{"compound": "(10-11) Pt2Er3 surface", "space_group": "R-3, no. 148", "method": "RPBE", "H adsorption energy (RPBE) [eV]": -0.57}
{"compound": "(101) In2Ni surface", "space_group": "I4/mmm, no. 139", "method": "RPBE", "H adsorption energy (RPBE) [eV]": -0.11, "ΔE_CO* (RPBE) [eV]": -1.17, "RPBE ΔΔE_ads (H − CO) [eV]": 1.06}